K3MnCrO8 [R3m], (11-20) surface, ending in 2 O over K3MnCrO4, from the bulk band edges by DFT (r2SCAN) → ionization energy 6.80 eV
CaSi<sub>3</sub>(101) surface [#139], half a layer of Si termination above Ca by DFT (r2SCAN) → vertical relaxation of surface silicon (negative towards the centre of the slab) -0.08 Å
Rb<sub>2</sub>Pb(SeO<sub>4</sub>)<sub>2</sub>(01-12) surface [#166], O termination above Rb, from the bulk band edges by hybrid DFT (HSE06) → conduction band minimum below the vacuum level 1.86 eV
La<sub>2</sub>MoO<sub>6</sub>(102) surface [#121], O (out of LaO) termination above La (out of LaO) and O by DFT (r2SCAN) → filled surface-state position with respect to the VB maximum 0.23 eV, E<sub>CBM</sub> − E<sub>SS</sub> (lowest unoccupied surface state) 0.11 eV, isotropic part of the surface stress tensor (positive for tension) 2.1 N/m
Ag<sub>2</sub>MgSnS<sub>4</sub> [#111], sulfur vacancy (V<sub>S</sub>), growth conditions most conducive to defect formation by r²SCAN with HSE06 band edges → defect formation enthalpy with the Fermi energy at midgap 1.68 eV
HfO2 [Pca21], Se on O's site, site 4a at 0.13 0.43 0.36 by r²SCAN with HSE06 band edges (remark: further charges may be stable) → full width at half maximum of the emission band at 300 K for electron capture at charge +2 0.96 eV
TiAl3-type NbGa<sub>3</sub>(101) surface, half a layer of Ga termination above Ga and Nb by DFT (r2SCAN) → surface formation energy 1.46 J m⁻²
Na2BeSiO4 [P21/c], Al on Si's site by r²SCAN with HSE06 band edges (remark: further charges may be stable) → full width at half maximum of the emission band at 300 K for electron capture at charge 0 0.67 eV
LiSeF<sub>5</sub> [#9], lithium vacancy (V<sub>Li</sub>), growth conditions most conducive to defect formation by r²SCAN with HSE06 band edges (remark: further charges may be stable) → energy of formation for net charge 0 with the electron chemical potential at the VBM 0.60 eV, energy of formation for net charge -1 with the electron chemical potential at the VBM 3.26 eV
AgPdAuF<sub>6</sub>(100) surface [#102], F termination above 2 F, from the bulk band edges by hybrid DFT (HSE06) → ionization energy 7.95 eV
ZnSnAs<sub>0.208</sub>Sb<sub>1.792</sub> [#122], random mixed crystal by hybrid DFT (HSE06) → computed E<sub>g</sub> 0.51 eV
Cu<sub>3</sub>Nb<sub>2</sub>O<sub>8</sub>(112) surface [#2], O termination above O, from the bulk band edges by DFT (r2SCAN) → ionization energy 7.56 eV
Y<sub>3</sub>Al<sub>5</sub>O<sub>12</sub> [#230], interstitial helium diffusion, garnet, neutral by hybrid DFT (HSE06) → [1 -1 1] migration barrier 1.02 eV
Fe<sub>0.5</sub>Ru<sub>0.5</sub>Al<sub>6</sub> [#63], random mixed crystal by DFT (r2SCAN) → formation enthalpy -0.24 eV/atom
CaBi2O4 [C2/c], Cl on O's site, site 8f at 0.1 0.06 0.28, in the growth that favours it most by r²SCAN with HSE06 band edges → energy of formation for net charge +1 with the electron chemical potential at the VBM -0.99 eV, energy of formation for net charge 0 with the electron chemical potential at the VBM 2.21 eV, energy of formation for net charge -1 with the electron chemical potential at the VBM 5.07 eV
perovskite BiInO<sub>3</sub> [#33], neutral oxygen vacancy (V<sub>O</sub>), Wyckoff position 4a at (0.05, 0.61, 0.46), O-rich limit by DFT (r2SCAN) → defect formation energy without geometry optimisation 4.34 eV, change in net magnetic moment 0.0 μB
Na<sub>2</sub>HfBr<sub>6</sub> [#162] by r²SCAN+rVV10 → single-layer ionisation potential 7.76 eV, monolayer electron affinity 3.81 eV, monolayer thickness t (top to bottom atomic plane) 3.07 Å, layer strain upon isolation from the bulk 0.4 %, d<sub>interlayer</sub> (bulk) 6.30 Å, shortest interlayer contact distance d<sub>min</sub> 3.87 Å
Ag2HgGeSeS3 [Cm], S vacancy, site 4b at 0.37 0.28 0.25 by DD-RSH-CAM (remark: further charges may be stable) → charge-state transition level (+2/0) referenced to the VBM 0.83 eV, charge-state transition level (+2/0) under the CBM 0.49 eV
GaN, interstitial chlorine diffusion, wurtzite, +1 charge state by CCSD(T) embedded in RPA+ (remark: this method missed its lab check) → migration barrier in all three dimensions 1.18 eV
CuAuGa2O4 [P-6m2], N on O's site, site 2h at 1/3 2/3 0.32 by r²SCAN with HSE06 band edges → charge-state transition level (0/−1) referenced to the VBM 0.13 eV, charge-state transition level (0/−1) under the CBM 1.36 eV
Zr2VMo3 [R-3m], (0001) surface, ending in half a plane of V over Zr by DFT (r2SCAN) → vertical relaxation of surface vanadium (negative towards the centre of the slab) -0.34 Å
alpha-Al2O3 [R-3c], C on Al's site next to Ti on Al's site by hybrid DFT (HSE06) (remark: C_Al–Ti_Al(-3) has rearranged away from the named sites) → total spin moment for q = -3 1 μB
LiNbO3-type MgTiO3 [R3c], Co on Mg's site, in the growth that favours it most by r²SCAN with HSE06 band edges (remark: further charges may be stable) → energy of formation for net charge +3 with the electron chemical potential at the VBM -4.48 eV, energy of formation for net charge +2 with the electron chemical potential at the VBM -3.69 eV, energy of formation for net charge +1 with the electron chemical potential at the VBM -2.27 eV, energy of formation for net charge 0 with the electron chemical potential at the VBM 0.27 eV, energy of formation for net charge -1 with the electron chemical potential at the VBM 4.34 eV
YIr2Si2 [P4/nmm], (001) surface, ending in half a plane of Y over Ir and, on the other side, ending in half a plane of Y over Si by DFT (r2SCAN) → mean surface excess energy per unit area 1.98 J m⁻², isotropic part of the mean tensile surface stress 1.7 N/m
La<sub>2</sub>Ni<sub>5</sub>B<sub>4</sub>(20-1) surface [#12], B termination above La by DFT (r2SCAN) → isotropic part of the surface stress tensor (positive for tension) 2.3 N/m
Co<sub>2</sub>V<sub>2</sub>O<sub>7</sub> [#14], neutral vanadium vacancy (Vac<sub>V</sub>), 4e (0.36, 0.74, 0.03), V-rich environment by r²SCAN+U → change in net magnetic moment 1 μB
Ti<sub>2</sub>GeSi<sub>3</sub>(001) surface [#59], Si termination above Ti by DFT (r2SCAN) → WF 4.19 eV
LaAg<sub>3</sub>Al<sub>2</sub>(10-10) surface [#191], half a layer of LaAg termination above Al by DFT (r2SCAN) → vertical relaxation of surface lanthanum (negative towards the centre of the slab) -0.40 Å, vertical relaxation of surface silver (negative towards the centre of the slab) -0.13 Å
Cs<sub>2</sub>MgCl<sub>4</sub>(100) surface [#62], Cs termination above half a layer of Cl and Cs by r²SCAN+rVV10 → filled surface-state position with respect to the VB maximum 0.22 eV, isotropic part of the surface stress tensor (positive for tension) 0.1 N/m
Cu<sub>2</sub>ZnSiTe<sub>2</sub>Se<sub>2</sub>(100) surface [#5], half a layer of Cu termination above Te, from the bulk band edges by hybrid DFT (HSE06) → ionization energy 4.96 eV
Y<sub>3</sub>AgO<sub>6</sub>(001) surface [#2], half a layer of Ag termination above O by DFT (r2SCAN) → vertical relaxation of surface silver (negative towards the centre of the slab) -0.63 Å
CdAlAsSe [#160], dysprosium-for-cadmium substitution (Dy<sub>Cd</sub>) by hybrid DFT (HSE06) (remark: 4f levels left out) → charge-state transition level (+1/0) referenced to the VBM 1.99 eV, charge-state transition level (+1/0) under the CBM 0.02 eV